reaction Ru(Me-amd)2(CO)2* → Ru(Me-amd)2(CO)* + CO* on Ru(10-15) precovered with 10.6 B per nm², 1.69 nm² cell, Me-amd: N,N'-dimethylacetamidinate by r2SCAN+rVV10//rev-vdW-DF2 (remark: the same calculation in rev-vdW-DF2 missed its lab check on clean surfaces' barriers; the surface itself rearranges; a bond is so stretched that an adsorbate may be little more than its pieces; the barrier may be far too high, as the path may not begin at the reactant's lowest pose; the saddle has no imaginary mode on a rigid slab; the search may have missed a lower arrangement of the layer) → activation barrier from the adsorbed reactant 0.33 eV
the reaction Cu(P(CH3)3)(Cp)* → Cu(Cp)* + P(CH3)3* on Al-terminated θ-CuAl2(001) precovered with 15.9 Al per nm², 1.83 nm² cell by r2SCAN+rVV10//rev-vdW-DF2 (remark: the same calculation in rev-vdW-DF2 missed its lab check on clean surfaces' barriers; an adsorbed state may be short-lived) → activation barrier from the adsorbed reactant 0.54 eV
loss of one H atom from adsorbed CCCH2CH2C(O)O to the Ir(100) surface, leaving CCCH2CHC(O)O* and H* by optB88-vdW//rev-vdW-DF2 (remark: the same calculation in rev-vdW-DF2 missed its lab check) → activation barrier from the adsorbed reactant 1.12 eV
NH3* dissociation to NH2* + H* on Br/Mo(321) with 7.2 Br atoms/nm², simulation cell of 1.11 nm² in the surface plane by rev-vdW-DF2 (remark: this method missed its lab check on clean surfaces' barriers) → activation barrier from the adsorbed reactant 0.87 eV, reverse activation barrier from the separately adsorbed products 1.74 eV, energy of the transition state less that on the clean surface, both relative to the gas 0.34 eV
reaction Rh(acac)(cod)* → Rh(acac)* + cod* on Rh(111) precovered with 5.7 CO per nm², 1.57 nm² cell, acac: acetylacetonate, cod: 1,5-cyclooctadiene by rev-vdW-DF2 (remark: this method missed its lab check on clean surfaces' barriers; only an estimate, as no saddle converged) → activation barrier from the adsorbed reactant 2.46 eV, energy of the transition state relative to the gas-phase reactant -0.40 eV
step cyclo[C(CH2CH3)(SiI2)CHCHCHCH]* → (C5H4Et)* + SiI2* on Ni/Si-terminated NiSi(010) (axes b < a < c) by rev-vdW-DF2 (remark: this method missed its lab check; a lower path, on which other bonds change too, may exist; only an estimate, as no saddle converged) → activation barrier from the adsorbed reactant 1.25 eV
reaction SiI2N(CH3)2* → N(CH3)2* + SiI2* on Si/Ti-terminated C54-TiSi2(131) (axes a < b < c) by rev-vdW-DF2 (remark: this method missed its lab check; an adsorbate has partly split; further bonds break past the saddle) → activation barrier from the adsorbed reactant 0.66 eV